Computed values

According to ωB97M-V/SMD//B3LYP-D4, the aqueous reaction HF + Si2H6 → SiH2F(SiH3) + H2 (undissociated molecules at 1 mol/L in pure water, no explicit solvent) (remark: checked against only a few measurements; the continuum hydrates HF too weakly) has a ΔG of reaction (25 °C) of -80.7 kJ/mol and an electronic reaction energy of -77.2 kJ/mol.
At the PBE0-D3(BJ)/SMD//B3LYP-D4 level, the solution-phase reaction Mo(O)₂(OH)(OMo(O)₂(OH)) + CH₃COOH = Mo(O)₂(OH)(OC(O)(CH₃)) + Mo(O)₂(OH)₂ (as written, in water) (1 M in pure H2O, no dissociation, no explicit solvent waters) (remark: checked against only a few measurements) shows a ΔG of reaction (25 °C) of 33.3 kJ/mol.
According to r2SCAN-D4/SMD//B3LYP-D4, the reaction H₂O + Zr(OH)₃(OZrF₃) → ZrF₃(OH) + Zr(OH)₄ in aqueous solution (1 M in pure H2O, no dissociation, no explicit solvent waters) (remark: checked against only a few measurements) has a ΔG of reaction (25 °C) of 10.7 kJ/mol.
At the LC-ωPBE-D3(BJ)/SMD//B3LYP-D4 level, the reaction NH₃ + Si(OH)₄ → Si(OH)₃(NH₂) + H₂O in aqueous solution (1 M in pure H2O, no dissociation, no explicit solvent waters) (remark: checked against only a few measurements) shows a ΔG of reaction (25 °C) of 41.1 kJ/mol.
According to DLPNO-CCSD(T)/CBS//B3LYP-D4 plus ωB97M-V/SMD solvation, the reaction Si(OH)(CH₃)₃ + HF → SiF(CH₃)₃ + H₂O in aqueous solution (1 M in pure H2O, no dissociation, no explicit solvent waters) (remark: checked against only a few measurements; the continuum hydrates HF too weakly) has a ΔG of reaction (25 °C) of -43.5 kJ/mol.
At the DLPNO-CCSD(T)/CBS//B3LYP-D4 plus ωB97M-V/SMD solvation level, the aqueous reaction HF + SiF3(OAs(OH)2) → SiF4 + As(OH)3 (undissociated molecules at 1 mol/L in pure water, no explicit solvent) (remark: checked against only a few measurements; the continuum hydrates HF too weakly) shows a ΔG of reaction (25 °C) of -18.5 kJ/mol.
At the LC-ωPBE-D3(BJ)/SMD//B3LYP-D4 level, the aqueous reaction H2O2 + SiH(GeH3)3 → H2O + SiH(GeH3)2(OGeH3) (undissociated molecules at 1 mol/L in pure water, no explicit solvent) (remark: checked against only a few measurements) shows a ΔG of reaction (25 °C) of -401.7 kJ/mol.
At the ωB97M-V/SMD//B3LYP-D4 level, the reaction NH₂OH + Si(OH)(SiH₃)₃ → Si(OH)(ONH₂)(SiH₃)₂ + SiH₄ in aqueous solution (1 M in pure H2O, no dissociation, no explicit solvent waters) (remark: checked against only a few measurements) shows a ΔG of reaction (25 °C) of -92.2 kJ/mol and an electronic reaction energy of -88.9 kJ/mol.
At the r2SCAN-D4/SMD//B3LYP-D4 level, the aqueous reaction H2O2 + SiF(OH)2(OSiH3) → SiF(OH)2(OOH) + SiH3(OH) (undissociated molecules at 1 mol/L in pure water, no explicit solvent) (remark: checked against only a few measurements) shows a ΔG of reaction (25 °C) of 30.2 kJ/mol.
At the ωB97M-V/C-PCM//B3LYP-D4 level, the aqueous reaction CH3COOH + Al(OH)2(OAl(OH)2(H2O))(H2O) → Al(OH)2(OC(O)(CH3))(H2O) + Al(OH)3(H2O) (undissociated molecules at 1 mol/L in pure water, no explicit solvent) (remark: checked against only a few measurements) shows a ΔG of reaction (25 °C) of 32.4 kJ/mol.
According to PBE0-D3(BJ)/SMD//B3LYP-D4, the reaction HF + SiHF(OH)₂ → SiF₂(OH)₂ + H₂ in aqueous solution (1 M in pure H2O, no dissociation, no explicit solvent waters) (remark: checked against only a few measurements; the continuum hydrates HF too weakly) has a ΔG of reaction (25 °C) of -108.1 kJ/mol.
According to ωB97M-V/C-PCM//B3LYP-D4, the aqueous reaction HOOCCOOH + Ga(OH)2(NHGa(OH)2(H2O))(H2O) → Ga(OH)2(OC(O)(C(O)(OH)))(H2O) + Ga(OH)2(NH2)(H2O) (1 M in pure H2O, no dissociation, no explicit solvent waters) (remark: checked against only a few measurements) has a ΔG of reaction (25 °C) of -30.5 kJ/mol.